Simulation summary

Q: What does r2SCAN molecular dynamics give for the recoil ejection of TiCl from the surface of bare TiN(100) modified by 3:1 Cl-for-N replacement (2.8/nm²) (kick along the outward normal to the group TiCl as a whole with ligands that it shared with its neighbours, which has 1 Ti-N, 3 Ti-Cl and 1 Cl-Ti bonds to the surface and whose Ti lies 0.48 Å below the highest atom, 0.71 nm² cell at 0 K, one trajectory after a recoil of 10.74 eV)?
A: The TiCl center-of-mass kinetic energy along the surface normal at 10.28 fs is 9.54 eV, the TiCl center-of-mass kinetic energy along the surface normal at 21.52 fs is 8.46 eV, the TiCl center-of-mass kinetic energy along the surface normal at 32.94 fs is 7.70 eV, the TiCl center-of-mass kinetic energy along the surface normal at 46.29 fs is 6.63 eV, the TiCl center-of-mass kinetic energy along the surface normal at 59.53 fs is 5.54 eV and the TiCl center-of-mass kinetic energy along the surface normal at 74.53 fs is 4.40 eV.